{"compound": "MgO5Zn4", "space_group": "I4/mmm, tetragonal", "system": "(110) facet, film thickness 6.4 Å", "method": "PBEsol", "specific surface energy [J m⁻²]": 0.80}
{"compound": "GaAlP2", "space_group": "R3m", "system": "neutral Al-on-Ga antisite, 28-atom cell, from the pure elements", "method": "LDA", "remark": "doubtful: it includes the strain energy of another functional's geometry", "ΔE_f [eV]": -0.45}
{"compound": "AlGaLi2O4", "space_group": "C2/m, monoclinic", "system": "(010) facet, film thickness 5.7 Å", "method": "PBEsol", "electron affinity χ [eV]": 3.07}
{"compound": "AgLi2Na5O4", "space_group": "C2/m, monoclinic", "method": "PBE", "compression modulus [GPa]": 41}
{"compound": "D019 Ti3Sn", "space_group": "P63/mmc", "method": "LDA", "density of states within about 0.2 eV of the Fermi energy [states/eV per atom]": 1.043}
{"compound": "CNNbTa", "space_group": "P3m1, trigonal", "system": "(11-20) facet, film thickness 6.0 Å", "method": "r2SCAN", "specific surface energy [J m⁻²]": 3.01}
{"compound": "AuCsO", "space_group": "I4/mmm, tetragonal", "method": "r²SCAN+rVV10", "elastic tensor component C44 [GPa]": 5.93, "ν_VRH": 0.332, "longitudinal wave speed c_L in a polycrystal [km/s]": 2.461, "transverse sound velocity v_t of the polycrystalline aggregate [km/s]": 1.234, "Θ_D (elastic) [K]": 139.0}
{"compound": "FeCoSi4", "space_group": "C2/m", "system": "(001) surface, 12.9 Å film", "method": "PBEsol", "remark": "doubtful: the reference from which the result counts may be unsound", "specific surface energy [J m⁻²]": 2.25}
{"compound": "CoPd", "space_group": "R-3m, rhombohedral", "system": "(11-20) facet, film thickness 9.2 Å", "method": "PBEsol", "specific surface energy [J m⁻²]": 2.09}
{"compound": "Ca2N3V", "space_group": "C2/c, monoclinic", "system": "(001) facet, film thickness 17.2 Å", "method": "PBEsol", "theoretical band-gap energy [eV]": 1.57}
{"compound": "Sc2InN3", "space_group": "P-3m1", "method": "HSE06", "theoretical band-gap energy [eV]": 2.14}
{"compound": "MoS4Ti", "space_group": "Pm, monoclinic", "method": "PBEsol", "remark": "doubtful: it includes the strain energy of another functional's geometry", "formation energy per atom [eV atom⁻¹]": -1.03}
{"compound": "Al4NiRu3", "space_group": "Im-3m, cubic", "system": "palladium atom occupying a nickel lattice site, 1/4 substitution", "method": "PBEsol", "substitutional energy [eV]": -0.61}
{"compound": "HfSe4Ta", "space_group": "C2/m, monoclinic", "system": "2D form, 2 ML", "method": "PBE", "electron work function [eV]": 4.83}
{"compound": "quartz (O2Si)", "space_group": "P3121, trigonal", "system": "(0001) facet, film thickness 11.0 Å", "method": "PBE", "specific surface energy [J m⁻²]": 2.22, "measured": "O2Si (quartz, P3121): mean surface energy 0.78 J/m² (powder)"}
{"compound": "thortveitite-type As2Cd2O7", "system": "(110) facet, film thickness 16.4 Å", "method": "MACE-MPA-0 (machine-learned potential)", "specific surface energy [J m⁻²]": 0.35}
{"compound": "YNbPd", "space_group": "I4mm", "system": "(110) surface, 11.4 Å film", "method": "PBEsol", "specific surface energy [J m⁻²]": 1.41}
{"compound": "HfSiC2", "space_group": "P3m1", "method": "PBEsol", "theoretical width of the largest electronic gap close to E_F [eV]": 0.716, "theoretical ε(lowest unoccupied) − ε(highest occupied) [eV]": 0.716}
{"compound": "Ge5N8Si", "space_group": "I-4, tetragonal", "system": "indium atom occupying a germanium lattice site (site 2 of 2), 1/10 substitution", "method": "HSE06", "theoretical width of the largest electronic gap close to E_F [eV]": 1.960, "theoretical ε(lowest unoccupied) − ε(highest occupied) [eV]": 1.134, "total spin moment per cell [Bohr magnetons]": 1, "largest atomic spin magnetic moment [Bohr magnetons]": 0.489}
{"compound": "Ga2NaTe4Tl", "space_group": "I422, tetragonal", "method": "PBEsol", "density [g/cm3]": 6.392, "average nearest-neighbor distance [angstrom]": 2.837, "lattice parameter a [angstrom]": 8.206, "lattice constant c [angstrom]": 6.769, "average nearest-neighbor distance around Tl (CN = 10) [angstrom]": 3.450, "average nearest-neighbor distance around Na (CN = 10) [angstrom]": 3.450}
{"compound": "C6Ta4TiW", "space_group": "C2/m, monoclinic", "system": "(010) facet, film thickness 14.1 Å", "method": "PBE", "average nearest-neighbor distance [angstrom]": 2.162, "film thickness t from the outermost nuclear positions [angstrom]": 12.59, "shortest nearest-neighbor distance [angstrom]": 2.085}
{"compound": "MgAl2S2Se2", "space_group": "R-3m", "system": "I substituting for Se, under -2.4% of biaxial strain in the (0001) plane (on the ordered crystal's own axes), 12.5% I", "method": "LDA", "remark": "doubtful: the moment doesn't fit the electron count, so bands are partly filled on this k-mesh", "total spin moment per cell [Bohr magnetons]": 0.556, "largest atomic spin magnetic moment [Bohr magnetons]": 0.099}
{"compound": "LaThZn", "space_group": "Ima2, orthorhombic", "method": "PBEsol", "longitudinal wave speed c_L in a polycrystal [km/s]": 3.139, "transverse sound velocity v_t of the polycrystalline aggregate [km/s]": 1.611, "Θ_D (elastic) [K]": 181.0}
{"compound": "AlN2Sc", "space_group": "P3m1, trigonal", "system": "(11-20) facet, film thickness 8.3 Å", "method": "PBEsol", "electron affinity χ [eV]": 2.18}